At the r²SCAN+D4 level, Br2O in I41/amd shows an energy of formation of 0.3 eV per atom.

At the r2SCAN level, monoclinic Li₃MgOsO₅ in #15 shows an energy of formation of -2.0 eV per atom.

According to r2SCAN, hexagonal Ba₂La₃Sb₃As in #193 has an energy of formation of -1.4 eV per atom.

At the r²SCANh level, rhombohedral perovskite BiAlO₃ shows an energy of formation of -2.3 eV per atom.

According to r²SCAN+U+rVV10, monoclinic V₂BrCl₇ in #6 has an energy of formation of -1.2 eV per atom.

At the r²SCAN+rVV10 level, trigonal KMgInSb₂ in #156 shows an energy of formation of -0.5 eV per atom.

According to r2SCAN, orthorhombic AgMnCl₃ in #63 has an energy of formation of -1.2 eV per atom.

At the r²SCAN+U level, monoclinic MnSbO₃F in #9 shows an energy of formation of -2.0 eV per atom.

According to r2SCAN, monoclinic LaNiGeH in #9 has an energy of formation of -0.7 eV per atom.

At the r²SCAN+rVV10 level, BaHfTe2Se in Pnma shows an energy of formation of -1.6 eV per atom.

According to r2SCAN, tetragonal Tl₂HgSnSe₄ in #121 has an energy of formation of -0.4 eV per atom.

At the r²SCAN+U+rVV10 level, monoclinic CrVBr₄ in #15 shows an energy of formation of -1.1 eV per atom.